Calculated properties

compound, system, theory, remark, result
gas-phase ligand exchange between AlH(CH3)2 and AlCl3 to form AlH(CH3)Cl and Al(CH3)Cl2, -, PBE0-D3(BJ)//ωB97X-D3(BJ), not checked against measurements, reaction enthalpy at 298 K -32.0 kJ/mol
TiI4 adsorbed on Ru(0001) bearing a monolayer H overlayer in fcc hollows, "molecular adsorption, coverage 0.99 nm⁻²", r2SCAN+rVV10, -, deformation energy of the surface 0.00 eV; deformation energy of the adsorbate 0.00 eV; interaction energy of the deformed adsorbate and surface -0.72 eV; nonlocal dispersion term of the adsorption energy -0.58 eV; zero-point energy change on adsorption 0.00 eV; highest harmonic wavenumber of the adsorbate 330 cm-1